1. Pd6CuTe (space group Fm-3m), (311) surface: DFT (r2SCAN) surface energy σ 1.3 J/m^2
2. rhombohedral Bi4As2S3 (space group R-3m, No. 166): HSE06 with spin-orbit coupling Eg(HSE06) − Eg(HSE06+SOC) 0.00 eV
3. orthorhombic Sb2Te3 (space group Pnma, No. 62), (100)-oriented surface: r2SCAN+rVV10 electron affinity at the semilocal level 4.15 eV, semilocal ionisation potential IP = E_vac − EV 4.56 eV
4. trigonal Bi2InO6 (bismuth indium oxide) (space group P321, No. 150), (10-11)-oriented surface: r2SCAN+rVV10 surface energy σ 1.1 J/m^2
5. orthorhombic ScInO3 (scandium indium oxide) (space group Ibca, No. 73): DFT (r2SCAN) mean atomic volume 13 Å^3/atom
6. orthorhombic Gd3B2N4 (space group Immm, No. 71): DFT (r2SCAN) mean atomic volume 12 Å^3/atom
7. TiRu4Al3 (space group I4/mmm): DFT (r2SCAN) density 8.16 g/cm3, energy relative to competing phases -7 meV/atom, cohesive energy 5.87 eV atom⁻¹, total DOS at the Fermi energy 0.80 per eV per atom
8. ScZnIn2 (space group P4/mmm): r2SCAN+rVV10 formation energy -0.4 eV atom⁻¹